{"formula": "clean 2×1-reconstructed Si(001) surface", "case": "band of the antisymmetric deformation of SiH3 bonded to C (mixed with the umbrella of SiH3 bonded to C; 2 modes per cell) at the reacting site after the step SiH4(g) → SiH3* + H* (at the two atoms of one dimer (bare Si and bare C)), cell area 2.4 nm²", "xc": "DFT-PBEsol", "remark": "not checked against measurements; another conformer than in r2SCAN+rVV10; the product may have lower forms", "integrated IR absorption intensity per cell, polarised along the surface normal [km/mol]": 0.8}
{"formula": "amorphous SiO2 with 4.1 OH/nm²", "case": "band of the Si-O stretch of OH bonded to Si (mixed with the bend of OH bonded to Si; motion of the slab's own bonds; the higher in wavenumber of 2 such; one mode per cell) at the reacting site before the step O-H* + O-SiH3* → (O)2SiH2* + H2 (earlier: SiH3(NiPr2) binds at O-H and loses NiPr2 as HNiPr2), cell area 1.5 nm²", "xc": "r2SCAN+rVV10", "remark": "not checked against measurements; one small patch, and a learned potential made the glass", "integrated IR absorption intensity per cell, polarised along the surface normal [km/mol]": 1.7}
{"formula": "amorphous InGaZnO4 with 6.9 OH/nm²", "case": "band of the C-C stretch of CH3 bonded to C (mixed with the rock of CH3 bonded to C; antisymmetric N-C stretch of CH2 bonded to C and N; the higher in wavenumber of 2 such; one mode per cell) at the reacting site before the step O-SiH2(NEt2)* + H2O → O-SiH2(OH)* + HNEt2 (earlier: SiH2(NEt2)2 binds at O-H and loses NEt2 as HNEt2), cell area 1.2 nm²", "xc": "DFT-PBEsol", "remark": "not checked against measurements; one small patch, and a learned potential made the glass; rough, from few k-points", "infrared intensity per cell, sum of the two in-plane polarizations [km/mol]": 8.4}
{"formula": "(0001) surface of β-Si3N4 bearing 6.0 NH2 and 6.0 NH per square nanometer", "case": "band of the N-H stretch of hydrogen-bonded NH bonded to two Si (the higher in wavenumber of 2 such; one mode per cell) at the reacting site after the step N-H* + SiCl4 → N-SiCl3* + HCl, cell area 1.5 nm²", "xc": "DFT-PBEsol", "remark": "not checked against measurements; the product may have lower forms; rough, from few k-points", "infrared intensity per cell, sum of the two in-plane polarizations [km/mol]": 540}